Within HSE06 with spin–orbit coupling, free carriers (electrons) in AlAs is found to have a Seebeck coefficient at 900 K (doping 1e+18 per cm³) of -604 μV/K, a Seebeck coefficient at 900 K (doping 1e+19 per cm³) of -406 μV/K, a Seebeck coefficient at 900 K (doping 1e+20 per cm³) of -217 μV/K and a Seebeck coefficient at 900 K (doping 1e+21 per cm³) of -83 μV/K.

Within r2SCAN, Sr2Ti3O8 [C2/m] is found to have a static dielectric constant of 84.0.

Zn2NF [Pna2_1, #33] was studied in r2SCAN, where its electron Frohlich coupling equals 2.00, its electron polaron binding equals 75 meV, its electron polaron mass equals 0.54 m_e, its hole Frohlich coupling equals 8.17 and its mean longitudinal polar phonon equals 36 meV.

K2CuVSe4 [Fddd, #70] was studied in r2SCAN and r2SCAN+rVV10, where its static dielectric constant equals 8.6.

Bi3AsS3 [P2_1/m, #11] was studied in r2SCAN with spin–orbit coupling (remark: The undoped crystal's own electrons and holes change the coefficient by 10 μV/K or more up to 10¹⁹ per cm³ at 300 K, up to 10²⁰ at 600 K and up to 10²⁰ at 900 K, and the second set's often at heavier doping and lower temperature too. Those values hang on the gap, and on giving electrons and holes the same relaxation time. r2SCAN usually makes a gap too narrow. HSE06 gives these bands a gap of 0.05 eV), where its undoped Seebeck coefficient with scattering by density of states (300 K) equals -83 μV/K, its undoped Seebeck coefficient with scattering by density of states (600 K) equals -48 μV/K and its undoped Seebeck coefficient with scattering by density of states (900 K) equals -41 μV/K.

BaY(PO4)2 [C2/m, #12] was studied in r2SCAN and HSE06, where its strongest infrared line equals 1064 cm-1, its strongest infrared line's intensity equals 2544 km/mol, its total infrared intensity equals 11521 km/mol and its highest polar longitudinal frequency equals 1186 cm-1.

Within r2SCAN+rVV10, Ba5PtSe4 [I4/mmm, #139] is found to have a mean phonon frequency (Ba) of 85 cm-1, a mean phonon frequency (Pt) of 53 cm-1 and a mean phonon frequency (Se) of 111 cm-1.

Free carriers (electrons) in Hf3Pd4As4 [Pm, #6] was studied in r2SCAN with spin–orbit coupling (remark: The undoped crystal's own electrons and holes change the coefficient by 10 μV/K or more up to 10²⁰ per cm³ at 300 K, up to 10²¹ at 600 K and up to 10²¹ at 900 K, and the second set's often at heavier doping and lower temperature too. Those values, of which some even have their sign reversed, hang on the overlap, and on giving electrons and holes the same relaxation time. r2SCAN can close a real gap. HSE06 gives these bands no gap), where its highest power factor over relaxation time (300 K) equals 1.4 ×10¹⁰ W/(m K² s), its highest power factor over relaxation time (600 K) equals 4.1 ×10¹⁰ W/(m K² s) and its highest power factor over relaxation time (900 K) equals 5.3 ×10¹⁰ W/(m K² s).